We ran DFT (r2SCAN) on tetragonal Fe<sub>4</sub>Pd<sub>5</sub>Au [P4/mmm, #123] and found that its CIELAB lightness L* is 82, its CIELAB a* is 1, its yellowness (b*) is 3 and its metric chroma C*<sub>ab</sub> is 3. When tetragonal ZrRuIr<sub>2</sub> [P4/mmm, #123] is calculated with DFT (r2SCAN), the CIELAB lightness L* is 79, the CIELAB a* is 3, the yellowness (b*) is 5 and the metric chroma C*<sub>ab</sub> is 6. We ran DFT (r2SCAN) on ZrTa3Ni2 [Fmm2] and found that its CIELAB lightness L* is 82, its CIELAB a* is 0.00, its yellowness (b*) is 7 and its metric chroma C*<sub>ab</sub> is 7. We ran DFT (r2SCAN) on Pd2GaAl [P21] and found that its CIELAB lightness L* is 79, its CIELAB a* is -2, its yellowness (b*) is 3 and its metric chroma C*<sub>ab</sub> is 4. We ran DFT (r2SCAN) on orthorhombic Zr<sub>4</sub>PdAg [Cmmm, #65] and found that its CIELAB lightness L* is 82, its CIELAB a* is 2, its yellowness (b*) is 1 and its metric chroma C*<sub>ab</sub> is 2. When hexagonal Hf<sub>2</sub>ZrCu<sub>6</sub> [P6/mmm, #191] is calculated with DFT (r2SCAN), the CIELAB lightness L* is 83, the CIELAB a* is -1, the yellowness (b*) is 11 and the metric chroma C*<sub>ab</sub> is 11. We ran DFT (r2SCAN) on SrP5 [Pnma] and found that its CIELAB lightness L* is 67, its CIELAB a* is 1, its yellowness (b*) is -2 and its metric chroma C*<sub>ab</sub> is 2. We ran DFT (r2SCAN) on Ti3NbFe4 [P4/mmm] and found that its CIELAB lightness L* is 76, its CIELAB a* is 1, its yellowness (b*) is 1 and its metric chroma C*<sub>ab</sub> is 2.